Computed values

rutile SnO₂, under biaxial strain of +3.6% in the (110) plane / DFT (PBEsol) (remark: without LO-TO splitting) / maximum zone-center phonon frequency (no LO-TO splitting) 691 cm^-1; vs measured: unstrained SnO2 (rutile, P42/mnm): highest zone-centre phonon 782 cm⁻¹ (single crystal, B2g)
Mg4Pd2SnGe (P-6m2) / r2SCAN meta-GGA / density 5.528 g/cm3 / mean nearest-neighbour distance 2.712 Å / unit-cell edge length a 4.511 Å / c lattice constant 8.546 Å / Pd-site bond distance averaged over the first neighbor shell 2.787 Å
Ga₄Al₄TeSe₇ (P3m1, #156), ε_[112̄0] = -1%, uniaxial / HSE06+D3(BJ) / calculated electronic band gap 1.04 eV
Na₄Hg₄Te₃Se (Cm, #8) / r2SCAN meta-GGA / ⟨dNN⟩ for Se 2.521 Å / ⟨dNN⟩ for Te 2.692 Å